Calculations on FePtF6 (P-31c) (spins alternating (0001) planes) with mBEEF yield a density of states N(E) averaged over approximately EF ± 0.4 eV of 0.612 states/eV per atom and a largest on-site spin moment of 4.000 Bohr magnetons.